Calculated properties

HSE gives O on N's site next to Ti on Al's site in wurtzite AlN in P63mc (charge -1, spin 3/2, about C1 symmetry, nucleus: Al with 4 N at 1.85 to 1.90 Å, 5.23 Å from the atom with the most spin) (remark: the isotropic part lacks core polarization) a ²⁷Al Fermi contact coupling A_iso of 16.2 MHz and a ²⁷Al anisotropic hyperfine constant b (A∥ = a + 2b) of 0.79 MHz.